Calculated properties

formula; symmetry; case; functional; remark; result
wet-etch step in which aqueous OH⁻ breaks the Sc-N bond of the ScN cluster model ScCl2(H2O)-NHSc(OH)2(H2O); -; microsolvated by 3 additional H2O, c(etchant) = 1 mol/L, bond hydrolysis; r2SCAN-D4/SMD//B3LYP-D4; "this method missed its lab check; the metal has fewer neighbors than in many solids, so may react far more easily than its film; the metal may hold too few waters; ωB97M-V's barriers on metals are below measured ones; forms with a further bridge, which can be much lower, were left out"; "Gibbs energy of activation at 25 °C taken as the largest increase from the reactants or any preceding minimum 44.5 kJ/mol; log10 of the reaction rate per bond in 1/s from the Eyring equation at 25 °C with 1 M etchant 5.0"
reduced-density amorphous InGaZnO4 (ρ = 5.24 g cm⁻³); -; "Zn atom (with a share of the trapped electrons; neighbours O at 2.05, 2.05 and 2.08 Å; nearest metal Ga at 2.59 Å; 1.52 Å from the defect) at an O vacancy with one H 2.4 Å away (charge -1; as H on metal; the missing O was bonded to 1 Ga and 2 Zn; the metals nearest to the vacant site are Zn at 1.5 Å, Ga at 1.6 Å, Zn at 1.6 Å, Zn at 3.5 Å and Ga at 3.6 Å)"; LAK ΔSCF on r2SCAN geometries; "not checked against measurements; a learned potential made the glass; metals trap two of the electrons, and in HSE06 such forms are almost never as stable as charge +1; without the cell's charged background, about 0.2 eV higher per unit of positive charge"; XPS chemical shift ΔE_b of the Zn 2p level relative to its mean in the defect-free film -0.06 eV
zinc-blende-type AlN alloyed with In and Lu at cation fractions of 4.17% and 4.17%, respectively; -; σ = 0, single SQS configuration, Al44In2Lu2N48; HSE06 on r2SCAN+rVV10 geometries; not checked against measurements; total energy difference with respect to the wurtzite phase 54.8 meV per formula unit
ZrSSe (S-Zr-Se upward) on PtSe2, AbC BaC stacked heterobilayer; -; stacking notation starts at the bottom, capitals mark anions, common in-plane lattice imposed on the layers; rev-vdW-DF2; not checked against measurements; "valence-band maximum (VBM) vs. vacuum above the slab -5.874 eV; CBM energy referenced to the top-surface vacuum level -5.399 eV"
a-InGaZnO (In:Ga:Zn = 1:1:4); -; metal with a share of the trapped electrons at an O vacancy (charge 0); HSE06 on r2SCAN geometries; "such values missed their lab check; a learned potential made the glass; some sites include a lasting rearrangement of the glass"; "magnitude of the ⁷¹Ga quadrupole coupling constant C_Q, averaged over 12 sites where the metal is Ga 17.4 MHz; smallest absolute ⁷¹Ga NQCC (C_Q) across 12 sites where that atom is Ga 7.9 MHz; max abs(C_Q) of ⁷¹Ga for 12 sites with Ga as that atom 34.8 MHz; 1σ scatter in the magnitude of C_Q(⁷¹Ga) over 12 sites occupied by Ga 7.5 MHz"
TiSi; Pnma; Ar trapped at a vacancy of Si; r2SCAN+rVV10 on rescaled r2SCAN geometries; "not checked against measurements; the small cell strains the interstitial, raising its energy"; "base-10 logarithm of the number of vacancies per host atom needed to bind half of the argon atoms at 100 °C -82.2; base-10 logarithm of the number of vacancies per host atom needed to bind half of the argon atoms at 400 °C -45.9; base-10 logarithm of the number of vacancies per host atom needed to bind half of the argon atoms at 800 °C -29.0"
α-cristobalite SiO2(101) with a single-silanol density of 4.9 nm⁻²; -; band of the torsion of OH bonded to Hf (one mode per cell) at the reacting site before the step Hf-O-H* + Ti(OMe)4 → Hf-O-Ti(OMe)3* + MeOH (earlier: HfCl4 binds at O-H and loses Cl as HCl, then H2O replaces the grafted group's Cl with OH, releasing HCl (three times)), 1.6 nm² supercell; r2SCAN+rVV10; "such values missed their lab check in r2SCAN+rVV10; less sure, as it couples to atoms that were held"; "harmonic vibrational frequency 429 cm⁻¹; harmonic vibrational frequency upon H-to-D isotopic substitution 328 cm⁻¹"
Hf–O bond cleavage by F⁻ in the hafnium silicate cluster model Hf(OH)3-OSi(OH)3 in aqueous solution; -; with 3 extra explicit water molecules and 1 M etchant, route where the new group first attaches to the metal; ωB97M-V/SMD//B3LYP-D4; "this method missed its lab check; includes the metal's uptake of water; the metal may hold too few waters; forms with a further bridge, which can be much lower, were left out"; "ΔE_el(separated reactants → reactant complex) -146.6 kJ/mol; ΔE_elec of TS1 (Hf-F formation) vs. separated reactants -123.2 kJ/mol"
monoclinic (P21/c) Hf0.5Zr0.5O2 with Be on 3.12% of the cation sites and compensating vacancies on 1.56% of the O sites; -; clamped to the polar phase's (001) plane at 0% biaxial strain, in its own lowest orientation, one quasi-random Zr16Hf15BeO63 cell; HSE06 on r2SCAN+rVV10 geometries; not checked against measurements; "offset of the highest occupied level from that of the polar Pca2_1 film, aligned at the anions 0.01 eV; conduction band edge relative to that of the polar Pca21 film, with levels aligned at the anions -0.19 eV"
the reaction SiH3N(CH3)2* → N(CH3)2* + SiH3* on Si-terminated IrSi(011) (axes b < a < c) precovered with 7.6 Cl per nm²; -; 1.57 nm² cell; optB88-vdW//rev-vdW-DF2; "the same calculation in rev-vdW-DF2 missed its lab check on clean surfaces' barriers; the layer rearranges into a higher form than its reference, and a lower one may exist"; transition-state energy relative to the gas-phase reactant 1.52 eV
thermal ALD of CuAl on Al/Cu-terminated η2-CuAl(001) (axes b < c < a) from [Cu(iPr-amd)]2, then Al(C2H5)3; -; doses: 10 Pa for 2 s then 100 Pa for 10 s, with 5 s purges, iPr-amd: N,N'-diisopropylacetamidinate; a mean-field microkinetic model on rev-vdW-DF2 (worse than guessing on published processes); "this model missed its lab check; growth from the precursor alone may be false; the precursor already loosens a ligand as it lands; the model has no sink for the precursor's carbon, so any that stays limits growth; no growth of CuAl, with solid C favoured; that may be false, as this functional puts deposition too far uphill; the co-reactant alone keeps depositing its own metal"; "net Al atom uptake per ALD cycle at 200 °C 0.00 atoms/nm²; net Cu atom uptake per ALD cycle at 200 °C 0.00 atoms/nm²"
SrTiO3 with an amorphous structure; -; reaction Ti-O + H2 → Ti-H + H-O of one molecule with one Ti-O bond, at one 1.8 Å bond picked as typical, with the attacked Ti bonded to 4 O, and the leaving O to 1 Ti and 4 Sr at angles of 83°, 86°, 106° and 120° to the bond, with the molecule beside it, before it reacts; r2SCAN+rVV10; a learned potential made the glass; "d(Ti–O) between the attacked and leaving atoms 1.81 angstrom; internuclear distance r between the target titanium and the molecule's hydrogen atom that attacks it 5.31 angstrom; internuclear distance r between the attacking and transferred H atoms of the molecule 0.75 angstrom; distance between the leaving-group oxygen and the transferring hydrogen 2.98 angstrom"
orthorhombic (Pca2_1) Hf0.5Zr0.5O2(001) ferroelectric capacitor with Ti-terminated TiN(111) electrodes at zero bias; -; 8 cation planes thick, ordered alloy, rock-salt TiN strained to the film, abrupt single-domain model, polarization relative to cubic fluorite, Nb in place of the metal of the electrode's first plane at the top interface, polarized toward the top interface; r2SCAN+rVV10; not checked against measurements; "normal component of the zero-field polarization for the geometry of the film's central layers, measured from centrosymmetric cubic fluorite 61.7 μC/cm2; displacement field D in the middle of the film 63.8 μC/cm2; relative change in out-of-plane lattice spacing from bulk to film center at the same in-plane lattice -0.3 %; mean cation–anion relative polar displacement along the plane normal in the bulk 0.29 angstrom"
a-InGaZnO (In:Ga:Zn = 4:2:3); -; "O atom (bonded to 2 In and 2 Zn; 2.53 Å from the defect) at an O vacancy holding one H (charge -1; as H on metal; the missing O was bonded to 3 In and 1 Zn; nearest metals In at 2.0 Å, In at 2.0 Å, Zn at 2.3 Å, In at 2.7 Å and Zn at 3.2 Å)"; LAK on r2SCAN geometries; "such values missed their lab check; a learned potential made the glass; it may ionize in a larger cell; metals trap two of the electrons, and in HSE06 such forms are almost never as stable as charge +1"; C_Q (e²qQ/h) of ¹⁷O -3.51 MHz
monoclinic zirconium dioxide; -; Ga_Zr–Si_Zr pair, charge 0, spin 1/2, about C1 symmetry, nucleus: O with 1 Si at 1.64 Å, 1 Ga at 2.04 Å and 1 Zr at 2.19 Å, 4.25 Å from the atom with the most spin; HSE06; a lower, rearranged state exists; p-orbital spin population in the atom's PAW sphere 0.018 electrons
gas-phase reaction of RuCl2(CO)2 with N2H4 giving the oxidative-addition product Ru(NH2)2Cl2(CO)2; -; -; transition-state theory with Eckart tunneling on ωB97M-V//ωB97X-D3(BJ); "this method missed its lab check on rates; spin-contaminated; may be far slower at low pressure; the pair may be trapped as a complex"; "log10 of the reaction efficiency k/k_coll at 100 °C in the high-pressure limit -11.2; log10 of the reaction efficiency k/k_coll at 200 °C in the high-pressure limit -10.0; log10 of the reaction efficiency k/k_coll at 300 °C in the high-pressure limit -9.1; log10 of the reaction efficiency k/k_coll at 400 °C in the high-pressure limit -8.4"